Calculations on ordered Cd<sub>0.5</sub>Zn<sub>0.5</sub>Te (space group P3m1) with r²SCAN yield a formation energy per atom of -0.54 eV/atom.
Calculations on MoSnS<sub>3</sub>Se (space group P3m1) with vdW-DF yield a formation energy per atom of -0.53 eV/atom.
With PBEsol, we obtain for Cd<sub>6</sub>S<sub>5</sub>Se (space group P3m1) a formation energy per atom of -0.60 eV/atom.
Calculations on Zr3GeO8 (space group Amm2) with PBEsol yield a formation energy per atom of -2.99 eV/atom.
With revTPSS, we obtain for PbHfSr<sub>2</sub>O<sub>6</sub> (space group Fm-3m) (remark: doubtful: it includes the strain energy of another functional's geometry) a formation energy per atom of -2.52 eV/atom.
Calculations on Ga<sub>4</sub>Zn (space group Ccce) with PET-OMat-S (machine-learned potential) yield a formation energy per atom of 0.04 eV/atom.
Calculations on In<sub>6</sub>S<sub>2</sub>Se<sub>3</sub>Te<sub>4</sub> (space group Cm) with PBE+D3(BJ) yield a formation energy per atom of -0.41 eV/atom.
With PBEsol, we obtain for Mo<sub>4</sub>W<sub>3</sub> (space group R3m) a formation energy per atom of 0.40 eV/atom.
With PBE, we obtain for WSiC<sub>2</sub> (space group P3m1) (P3m1-type order, 25% pairs of dissimilar atoms) (remark: doubtful: it includes the strain energy of another functional's geometry) a formation energy per atom of 0.20 eV/atom.
Calculations on InSbSeTe<sub>2</sub> (space group R3m) with r2SCAN+rVV10+SOC yield a formation energy per atom of -0.32 eV/atom.
Calculations on Fe<sub>4</sub>ZrAs<sub>2</sub> (space group P4<sub>2</sub>/mnm) with PBE yield a formation energy per atom of -0.40 eV/atom.
With PBEsol, we obtain for Pb2Sn2S3Te (space group Pmmm) (remark: doubtful: it includes the strain energy of another functional's geometry) a formation energy per atom of -0.39 eV/atom.
Calculations on TaCu<sub>2</sub>N<sub>2</sub>Br (space group P-6m2) with SevenNet-l3i5 (machine-learned potential) yield a formation energy per atom of -0.07 eV/atom.
Calculations on TaMoN2Br2 (space group P-6m2) with r²SCAN (remark: doubtful: it includes the strain energy of another functional's geometry) yield a formation energy per atom of -0.09 eV/atom.
With PET-OMat-S (machine-learned potential), we obtain for ordered Sn<sub>0.25</sub>Si<sub>0.75</sub>C (space group P3m1) a formation energy per atom of 0.12 eV/atom.
With PBEsol, we obtain for Pt<sub>2</sub>CsS<sub>3</sub> (space group R-3m) a formation energy per atom of -0.74 eV/atom.
Calculations on a nanosheet of InI with PBE yield a formation energy per atom of -0.55 eV/atom.
With PBEsol, we obtain for Mg4SSeTe2 (space group P-42m) a formation energy per atom of -1.03 eV/atom.
With rev-vdW-DF2, we obtain for Ti<sub>2</sub>ZrS<sub>6</sub> (space group P-3m1) a formation energy per atom of -1.53 eV/atom.
Calculations on GaScSi<sub>2</sub>O<sub>7</sub> (space group C2) with MACE-MPA-0 (machine-learned potential) yield a formation energy per atom of -2.89 eV/atom.
Calculations on TiVHf<sub>2</sub>N<sub>4</sub> (space group Cmmm) with PBEsol yield a formation energy per atom of -1.65 eV/atom.
Calculations on Hf<sub>3</sub>Si<sub>4</sub>Ge<sub>7</sub> (space group Cm) with PET-OMat-S (machine-learned potential) yield a formation energy per atom of 0.02 eV/atom.
With PBEsol, we obtain for SnZrMg<sub>4</sub>O<sub>8</sub> (space group P2/m) a formation energy per atom of -2.69 eV/atom.
Calculations on Ta<sub>2</sub>HfN<sub>3</sub> (space group P-3m1) with PBE yield a formation energy per atom of -1.15 eV/atom.